Computed values

- clean Ir(111) surface, surface Ir atom (bonded to 9 Ir, and to Ti of the adsorbate; 0.1 Å above the adsorbate-free surface's top heavy atom) beside intact adsorbed TiCl4, adsorbed at an areal density of 0.98/nm²: r²SCAN+rVV10 shortest Ir–Ir bond 2.66 Å, longest Ir-Ir bond distance 2.83 Å, distance from surface Ir to the bonded Ti atom of the adsorbate 2.37 Å